DFT results

| Formula | Space group | System | Functional | Remark | Result |
|---|---|---|---|---|---|
| BaIn4Si3 | P4/mmm | As substituting for Si (8-fold site), 16.7% As | LDA (VWN) | - | D(E) averaged from about 0.4 eV below to about 0.4 eV above E_F 0.456 states/eV per atom |
| MoAl2 | P4/mmm | - | r2SCAN | - | D(E) averaged from about 0.4 eV below to about 0.4 eV above E_F 0.402 states/eV per atom |
| VSi3C4 | P3m1 | - | PBE | - | D(E) averaged from about 0.4 eV below to about 0.4 eV above E_F 0.254 states/eV per atom; spin polarization around the Fermi energy 9.46 %; largest on-site spin moment 0.369 μB |
| LaSc | Pmma | - | LDA | - | D(E) averaged from about 0.4 eV below to about 0.4 eV above E_F 1.565 states/eV per atom |
| In2AlP3 | P-3m1 | - | PBE | - | D(E) averaged from about 0.4 eV below to about 0.4 eV above E_F 0.423 states/eV per atom |
| MnP-type NiGe (0 1 0) | - | 6.9 Å film | PBE | - | D(E) averaged from about 0.4 eV below to about 0.4 eV above E_F 0.520 states/eV per atom |
| ThCoSi3 | I4mm | neutral thorium-on-cobalt antisite, 25-atom cell | r2SCAN | - | D(E) averaged from about 0.4 eV below to about 0.4 eV above E_F 0.509 states/eV per atom |
| VW | Pm-3m | - | WC | - | D(E) averaged from about 0.4 eV below to about 0.4 eV above E_F 0.766 states/eV per atom; polarization-averaged intraband plasma energy 7.892 eV; ⟨ρλ⟩ (orientational average) 5.888 10⁻¹⁶ Ω m² |
| Hf2ZrC3 | P-3m1 | chlorine-for-carbon substitution (next to 3 Hf and 3 Zr), 1 in 12 | PBEsol | - | D(E) averaged from about 0.4 eV below to about 0.4 eV above E_F 0.187 states/eV per atom |
| CoNiSi | F-43m | - | PBE | - | D(E) averaged from about 0.4 eV below to about 0.4 eV above E_F 1.290 states/eV per atom; spin polarization around the Fermi energy -54.69 %; largest on-site spin moment 1.187 μB |
| TaIrSi | Pnma | gallium-for-silicon substitution, 12.5% Ga | SCAN | - | D(E) averaged from about 0.4 eV below to about 0.4 eV above E_F 0.315 states/eV per atom |
| HfZrN2 | P4/mmm | - | PBE | - | D(E) averaged from about 0.4 eV below to about 0.4 eV above E_F 0.315 states/eV per atom |
| geversite (PtSb2) | - | copper-for-platinum substitution, 1 in 8 | r2SCAN | - | D(E) averaged from about 0.4 eV below to about 0.4 eV above E_F 0.230 states/eV per atom |
| Hf6Ta2TeSSe14 | - | sheet | PBEsol | - | D(E) averaged from about 0.4 eV below to about 0.4 eV above E_F 0.305 states/eV per atom |
| PbSiGe2 | P1 | neutral hydrogen interstitial defect, 32-atom cell | PBE | doubtful: it relaxed to a cell whose proportions differ from the given one's by over 8% | D(E) averaged from about 0.4 eV below to about 0.4 eV above E_F 0.171 states/eV per atom |
| HgIn | R-3m | - | PBEsol | doubtful: the k-mesh, or the interpolation on it, may be too coarse | D(E) averaged from about 0.4 eV below to about 0.4 eV above E_F 0.383 states/eV per atom |
| Y2PCl3 | P4/mmm | S substituting for P, 1 in 4 | PBE | - | D(E) averaged from about 0.4 eV below to about 0.4 eV above E_F 0.152 states/eV per atom |
| Ti2AlN | P6_3/mmc | neutral oxygen interstitial defect, 32-atom cell | vdW-DF-C09 | - | D(E) averaged from about 0.4 eV below to about 0.4 eV above E_F 0.428 states/eV per atom |
| NiPt15 | Im-3m | - | PBEsol | - | D(E) averaged from about 0.4 eV below to about 0.4 eV above E_F 1.595 states/eV per atom |
| SnPb3CGe3 | Amm2 | - | LAK | - | D(E) averaged from about 0.4 eV below to about 0.4 eV above E_F 0.228 states/eV per atom |
| Hf3InN4 | Pm-3m | - | r2SCAN | - | D(E) averaged from about 0.4 eV below to about 0.4 eV above E_F 0.263 states/eV per atom |
| TaMoN2 | P-3m1 | V substituting for Mo (site 1 of 2), 1 in 8 | PBE | - | D(E) averaged from about 0.4 eV below to about 0.4 eV above E_F 0.427 states/eV per atom |
| α-Pt2Si | - | neutral silicon-on-platinum antisite, 24-atom cell | PBEsol | - | D(E) averaged from about 0.4 eV below to about 0.4 eV above E_F 0.364 states/eV per atom |
| Fe4Co3Pd | Im-3m | - | LDA | doubtful | D(E) averaged from about 0.4 eV below to about 0.4 eV above E_F 1.015 states/eV per atom; spin polarization around the Fermi energy -67.76 % |